Simulation summary

compound; symmetry; theory; result
CsAg4Cl7; Immm; r²SCAN+rVV10; "r.m.s. amplitude of vibration of cesium parallel to the a axis at 298 K 0.167 Å; b-axis RMS displacement of Cs at 298 K 0.189 Å; rms displacement of Cs along c at 298 K 0.172 Å; r.m.s. amplitude of vibration of silver parallel to the a axis at 298 K 0.142 Å; b-axis RMS displacement of Ag at 298 K 0.156 Å; rms displacement of Ag along c at 298 K 0.134 Å"
wurtzite MgTe; P63mc; r²SCAN+rVV10; "rms displacement of Mg along c at 298 K 0.145 Å; r.m.s. amplitude of thermal vibration of Mg transverse to the c-axis at T = 298 K 0.142 Å; rms displacement of Te along c at 298 K 0.131 Å; r.m.s. amplitude of thermal vibration of Te transverse to the c-axis at T = 298 K 0.131 Å"
Sr2Bi2Ti2OF2; I4/mmm; DFT (r2SCAN); "rms displacement of Sr along c at 298 K 0.111 Å; r.m.s. amplitude of thermal vibration of Sr transverse to the c-axis at T = 298 K 0.090 Å; rms displacement of Bi along c at 298 K 0.078 Å; r.m.s. amplitude of thermal vibration of Bi transverse to the c-axis at T = 298 K 0.088 Å; rms displacement of Ti along c at 298 K 0.091 Å; r.m.s. amplitude of thermal vibration of Ti transverse to the c-axis at T = 298 K 0.083 Å"
K2NaInP2; Ibam; r²SCAN+rVV10; "r.m.s. amplitude of vibration of potassium parallel to the a axis at 298 K 0.155 Å; b-axis RMS displacement of K at 298 K 0.139 Å; rms displacement of K along c at 298 K 0.170 Å; r.m.s. amplitude of vibration of sodium parallel to the a axis at 298 K 0.116 Å; b-axis RMS displacement of Na at 298 K 0.149 Å; rms displacement of Na along c at 298 K 0.127 Å"
SrNb2O6; C2/m; DFT (r2SCAN); "r.m.s. amplitude of vibration of oxygen parallel to the a axis at 298 K 0.096 Å; b-axis RMS displacement of O at 298 K 0.097 Å; rms displacement of O along c at 298 K 0.098 Å"
LuTa3O9; Pnma; DFT (r2SCAN); "r.m.s. amplitude of vibration of oxygen parallel to the a axis at 298 K 0.071 Å; b-axis RMS displacement of O at 298 K 0.077 Å; rms displacement of O along c at 298 K 0.073 Å"
CaV(BO3)2; P-1; r²SCAN+U; "r.m.s. amplitude of vibration of boron parallel to the a axis at 298 K 0.068 Å; b-axis RMS displacement of B at 298 K 0.070 Å; rms displacement of B along c at 298 K 0.081 Å; r.m.s. amplitude of vibration of oxygen parallel to the a axis at 298 K 0.076 Å; b-axis RMS displacement of O at 298 K 0.077 Å; rms displacement of O along c at 298 K 0.095 Å"
Sr2ThH8; Immm; DFT (r2SCAN); "r.m.s. amplitude of vibration of hydrogen parallel to the a axis at 298 K 0.156 Å; b-axis RMS displacement of H at 298 K 0.158 Å; rms displacement of H along c at 298 K 0.159 Å"
K8Bi2Se; Immm; r²SCAN+rVV10; "r.m.s. amplitude of vibration of potassium parallel to the a axis at 298 K 0.202 Å; b-axis RMS displacement of K at 298 K 0.213 Å; rms displacement of K along c at 298 K 0.212 Å; r.m.s. amplitude of vibration of bismuth parallel to the a axis at 298 K 0.130 Å; b-axis RMS displacement of Bi at 298 K 0.154 Å; rms displacement of Bi along c at 298 K 0.151 Å"
MnAlSiO5; Pnnm; r²SCAN+U; "r.m.s. amplitude of vibration of manganese parallel to the a axis at 298 K 0.078 Å; b-axis RMS displacement of Mn at 298 K 0.063 Å; rms displacement of Mn along c at 298 K 0.054 Å; r.m.s. amplitude of vibration of aluminum parallel to the a axis at 298 K 0.061 Å; b-axis RMS displacement of Al at 298 K 0.062 Å; rms displacement of Al along c at 298 K 0.060 Å"
La2NI3; C2/m; r²SCAN+rVV10; "r.m.s. amplitude of vibration of iodine parallel to the a axis at 298 K 0.126 Å; b-axis RMS displacement of I at 298 K 0.127 Å; rms displacement of I along c at 298 K 0.121 Å"
wurtz-stannite Li2CdSiS4; -; DFT (r2SCAN); "r.m.s. amplitude of vibration of lithium parallel to the a axis at 298 K 0.141 Å; b-axis RMS displacement of Li at 298 K 0.142 Å; rms displacement of Li along c at 298 K 0.147 Å; r.m.s. amplitude of vibration of cadmium parallel to the a axis at 298 K 0.124 Å; b-axis RMS displacement of Cd at 298 K 0.133 Å; rms displacement of Cd along c at 298 K 0.128 Å"
SrFe2As2; I4/mmm; DFT (r2SCAN); "rms displacement of Sr along c at 298 K 0.121 Å; r.m.s. amplitude of thermal vibration of Sr transverse to the c-axis at T = 298 K 0.101 Å; rms displacement of Fe along c at 298 K 0.102 Å; r.m.s. amplitude of thermal vibration of Fe transverse to the c-axis at T = 298 K 0.089 Å; rms displacement of As along c at 298 K 0.095 Å; r.m.s. amplitude of thermal vibration of As transverse to the c-axis at T = 298 K 0.092 Å"
MoMn2P12; C2/c; DFT (r2SCAN); "r.m.s. amplitude of vibration of phosphorus parallel to the a axis at 298 K 0.061 Å; b-axis RMS displacement of P at 298 K 0.060 Å; rms displacement of P along c at 298 K 0.060 Å"
V2Co2GaSb; I-42d; DFT (r2SCAN); "rms displacement of Sb along c at 298 K 0.063 Å; r.m.s. amplitude of thermal vibration of Sb transverse to the c-axis at T = 298 K 0.060 Å"
AgAuSe4; P2/c; DFT (r2SCAN); "r.m.s. amplitude of vibration of silver parallel to the a axis at 298 K 0.150 Å; b-axis RMS displacement of Ag at 298 K 0.177 Å; rms displacement of Ag along c at 298 K 0.160 Å; r.m.s. amplitude of vibration of gold parallel to the a axis at 298 K 0.098 Å; b-axis RMS displacement of Au at 298 K 0.118 Å; rms displacement of Au along c at 298 K 0.095 Å"
CsTmSiS4; P212121; r²SCAN+rVV10; "r.m.s. amplitude of vibration of silicon parallel to the a axis at 298 K 0.097 Å; b-axis RMS displacement of Si at 298 K 0.095 Å; rms displacement of Si along c at 298 K 0.105 Å; r.m.s. amplitude of vibration of sulfur parallel to the a axis at 298 K 0.109 Å; b-axis RMS displacement of S at 298 K 0.108 Å; rms displacement of S along c at 298 K 0.112 Å"
Na2AlSi3O8(OH); P-1; DFT (r2SCAN); "r.m.s. amplitude of vibration of hydrogen parallel to the a axis at 298 K 0.133 Å; b-axis RMS displacement of H at 298 K 0.152 Å; rms displacement of H along c at 298 K 0.145 Å; r.m.s. amplitude of vibration of silicon parallel to the a axis at 298 K 0.077 Å; b-axis RMS displacement of Si at 298 K 0.078 Å; rms displacement of Si along c at 298 K 0.076 Å"
Sr3AlAs3; Cmce; r²SCAN+rVV10; "r.m.s. amplitude of vibration of arsenic parallel to the a axis at 298 K 0.097 Å; b-axis RMS displacement of As at 298 K 0.105 Å; rms displacement of As along c at 298 K 0.098 Å"
MnSeO4; Cmcm; r²SCAN+U; "r.m.s. amplitude of vibration of manganese parallel to the a axis at 298 K 0.104 Å; b-axis RMS displacement of Mn at 298 K 0.096 Å; rms displacement of Mn along c at 298 K 0.088 Å; r.m.s. amplitude of vibration of selenium parallel to the a axis at 298 K 0.072 Å; b-axis RMS displacement of Se at 298 K 0.081 Å; rms displacement of Se along c at 298 K 0.088 Å"
Nd2CoPtO6; P21/c; r²SCAN+U; "r.m.s. amplitude of vibration of platinum parallel to the a axis at 298 K 0.057 Å; b-axis RMS displacement of Pt at 298 K 0.055 Å; rms displacement of Pt along c at 298 K 0.056 Å; r.m.s. amplitude of vibration of oxygen parallel to the a axis at 298 K 0.082 Å; b-axis RMS displacement of O at 298 K 0.081 Å; rms displacement of O along c at 298 K 0.083 Å"
Y2ZrS5; Pnma; DFT (r2SCAN); "r.m.s. amplitude of vibration of yttrium parallel to the a axis at 298 K 0.085 Å; b-axis RMS displacement of Y at 298 K 0.078 Å; rms displacement of Y along c at 298 K 0.082 Å; r.m.s. amplitude of vibration of zirconium parallel to the a axis at 298 K 0.077 Å; b-axis RMS displacement of Zr at 298 K 0.072 Å; rms displacement of Zr along c at 298 K 0.071 Å"
Li2ZnGeO4; Pmn21; DFT (r2SCAN); "r.m.s. amplitude of vibration of germanium parallel to the a axis at 298 K 0.066 Å; b-axis RMS displacement of Ge at 298 K 0.070 Å; rms displacement of Ge along c at 298 K 0.072 Å; r.m.s. amplitude of vibration of oxygen parallel to the a axis at 298 K 0.081 Å; b-axis RMS displacement of O at 298 K 0.083 Å; rms displacement of O along c at 298 K 0.085 Å"
K3EuV2O8; P21/m; DFT (r2SCAN); "r.m.s. amplitude of vibration of vanadium parallel to the a axis at 298 K 0.086 Å; b-axis RMS displacement of V at 298 K 0.089 Å; rms displacement of V along c at 298 K 0.080 Å; r.m.s. amplitude of vibration of oxygen parallel to the a axis at 298 K 0.139 Å; b-axis RMS displacement of O at 298 K 0.149 Å; rms displacement of O along c at 298 K 0.127 Å"
BaCa2P2; P-3m1; r²SCAN+rVV10; "rms displacement of Ba along c at 298 K 0.104 Å; r.m.s. amplitude of thermal vibration of Ba transverse to the c-axis at T = 298 K 0.109 Å; rms displacement of Ca along c at 298 K 0.105 Å; r.m.s. amplitude of thermal vibration of Ca transverse to the c-axis at T = 298 K 0.103 Å; rms displacement of P along c at 298 K 0.104 Å; r.m.s. amplitude of thermal vibration of P transverse to the c-axis at T = 298 K 0.100 Å"
BaSr2O3; Immm; DFT (r2SCAN); "r.m.s. amplitude of vibration of barium parallel to the a axis at 298 K 0.090 Å; b-axis RMS displacement of Ba at 298 K 0.081 Å; rms displacement of Ba along c at 298 K 0.089 Å; r.m.s. amplitude of vibration of strontium parallel to the a axis at 298 K 0.082 Å; b-axis RMS displacement of Sr at 298 K 0.088 Å; rms displacement of Sr along c at 298 K 0.082 Å"
ordered Hf0.5Ti0.5S3; Pm; r²SCAN+rVV10; "r.m.s. amplitude of vibration of sulfur parallel to the a axis at 298 K 0.094 Å; b-axis RMS displacement of S at 298 K 0.099 Å; rms displacement of S along c at 298 K 0.100 Å"
SrIn2S4; Cccm; r²SCAN+rVV10; "r.m.s. amplitude of vibration of sulfur parallel to the a axis at 298 K 0.106 Å; b-axis RMS displacement of S at 298 K 0.116 Å; rms displacement of S along c at 298 K 0.109 Å"
Tb2SiO4Se; Pbcm; DFT (r2SCAN); "r.m.s. amplitude of vibration of oxygen parallel to the a axis at 298 K 0.073 Å; b-axis RMS displacement of O at 298 K 0.075 Å; rms displacement of O along c at 298 K 0.076 Å; r.m.s. amplitude of vibration of selenium parallel to the a axis at 298 K 0.084 Å; b-axis RMS displacement of Se at 298 K 0.093 Å; rms displacement of Se along c at 298 K 0.082 Å"
chalcopyrite CuBS2; -; DFT (r2SCAN); "rms displacement of Cu along c at 298 K 0.096 Å; r.m.s. amplitude of thermal vibration of Cu transverse to the c-axis at T = 298 K 0.092 Å; rms displacement of B along c at 298 K 0.075 Å; r.m.s. amplitude of thermal vibration of B transverse to the c-axis at T = 298 K 0.075 Å; rms displacement of S along c at 298 K 0.071 Å; r.m.s. amplitude of thermal vibration of S transverse to the c-axis at T = 298 K 0.068 Å"
Ca2B2O5; P212121; DFT (r2SCAN); "r.m.s. amplitude of vibration of calcium parallel to the a axis at 298 K 0.082 Å; b-axis RMS displacement of Ca at 298 K 0.084 Å; rms displacement of Ca along c at 298 K 0.082 Å; r.m.s. amplitude of vibration of boron parallel to the a axis at 298 K 0.088 Å; b-axis RMS displacement of B at 298 K 0.076 Å; rms displacement of B along c at 298 K 0.077 Å"
Na2CeS3; C2/m; DFT (r2SCAN); "r.m.s. amplitude of vibration of sodium parallel to the a axis at 298 K 0.147 Å; b-axis RMS displacement of Na at 298 K 0.141 Å; rms displacement of Na along c at 298 K 0.142 Å; r.m.s. amplitude of vibration of cerium parallel to the a axis at 298 K 0.086 Å; b-axis RMS displacement of Ce at 298 K 0.085 Å; rms displacement of Ce along c at 298 K 0.099 Å"